crystal  symmetry  case  method  remark  result
Ga3Al2BAs6  P3m1  +1.6% biaxial strain in the (0001) plane  hybrid DFT (HSE06)  without LO-TO splitting  maximum zone-center phonon frequency (no LO-TO splitting) 652 1/cm
ordered Sr0.5Ca0.5TiF5  C2  -  hybrid DFT (HSE06)  -  density 3.095 g/cc; mean nearest-neighbour distance 2.007 Å; length of lattice vector a 9.275 Å; b-axis lattice constant 6.725 Å; lattice constant c 7.840 Å; angle between the a and c axes of the conventional cell 114.9 deg
Li3YAs2  P-3m1  -  DFT-PBEsol  -  modulus of rigidity (Hill average) 49.04 GPa; VRH-averaged elastic modulus E 114.8 GPa; elastic modulus C11 132.3 GPa; elastic modulus C12 23.51 GPa; elastic modulus C13 22.80 GPa; elastic modulus C33 120.8 GPa
YSc2Ni3  P4/mmm  -  rev-vdW-DF2  -  volume per atom 16.6 Å3/atom
NbPt  P4/nmm  -  hybrid DFT (HSE06)  -  volume per atom 16.3 Å3/atom
Zn2GaNO2  Cmc2_1  -  DFT-PBEsol  -  lowest zone-center optical phonon frequency (negative if imaginary) 102.4 1/cm
Ti2ZnGa  I4/mmm  on the lattice of Ti2ZnSn  mBEEF  -  D(E) averaged from about 0.2 eV below to about 0.2 eV above EF 0.927 states/eV per atom; avg. Fermi velocity vF 3.461 10⁵ m/s
MoRh  P4/mmm  -  DFT (r2SCAN)  -  elastic modulus C13 196.3 GPa; elastic modulus C33 483.0 GPa; elastic modulus C44 188.6 GPa; Poisson's ratio from the Hill-averaged bulk and shear moduli 0.275; longitudinal wave speed cL in a polycrystal 6.601 km/s; aggregate shear-wave velocity VS 3.679 km/s
hcp nickel  P6_3/mmc  +3% shear strain between [1-100] and [11-20]  DFT-PBEsol  without LO-TO splitting  maximum zone-center phonon frequency (no LO-TO splitting) 307 1/cm
KNaAu2Se2  Amm2  -  DFT (LDA)  -  average high-frequency dielectric constant 5.648; direction-averaged n(0) 2.377
BeZn3Se4  R3m  -  hybrid DFT (HSE06)  -  density 5.000 g/cc; mean nearest-neighbour distance 2.374 Å; length of lattice vector a 3.935 Å; lattice constant c 38.70 Å; Be-site bond length averaged over the 4 nearest neighbours 2.327 Å
Cs3Li3Sb2  R-3m  -  DFT (LDA)  without LO-TO splitting  maximum zone-center phonon frequency (no LO-TO splitting) 466 1/cm
L10 MnPd  P4/mmm  -  SCAN  -  magnetic moment 0.00 Bohr magnetons per atom
hexagonal PtSn  -  +1.5% biaxial strain in the (0001) plane, other dimensions held  SG4  without LO-TO splitting  maximum zone-center phonon frequency (no LO-TO splitting) 188 1/cm
Pb2ZrTiO6  Cm  -4.5% biaxial strain in the (010) plane, other dimensions held  DFT (r2SCAN)  -  strain energy Es 56.99 meV per atom; mean biaxial stress (tension positive) -16.53 GPa
CdZn2S3  P3m1  +2.4% biaxial strain in the (11-20) plane  DFT-PBEsol  without LO-TO splitting  maximum zone-center phonon frequency (no LO-TO splitting) 323 1/cm
BTeF  P3m1  -  HSE06+D3(BJ)  doubtful  electron effective mass 0.35 m0
ordered Al0.25In0.75P0.75Sb0.25  Pm  -2.4% uniaxial strain along [100]  DFT (r2SCAN)  -  maximum distance from In to its first-shell neighbors 2.788 Å; average Poisson strain 0.842 %
Sc3Bi2S  Immm  -  DFT-PBEsol  -  heat of formation -1.08 eV/atom
TiWSi4  F222  -  r2SCAN+SOC  -  heat of formation -0.38 eV/atom
In3PTe2  I4/mmm  -  MACE-MPA-0 (machine-learned potential)  doubtful: it relaxed to a cell whose proportions differ from the given one's by over 8%  volume per atom 28.2 Å3/atom
ordered Ga0.4Sc0.4Al0.2N  R3m  at 3 GPa  DFT-PBEsol  -  total (electronic + ionic) dielectric constant 44.6
Tl2BaSn2Te4  C2/m  +1.5% uniaxial strain along [010]  DFT (r2SCAN)  without LO-TO splitting  maximum zone-center phonon frequency (no LO-TO splitting) 148 1/cm
TiNbAu  P4/nmm  -  hybrid DFT (HSE06)  -  D(E) averaged from about 0.2 eV below to about 0.2 eV above EF 0.655 states/eV per atom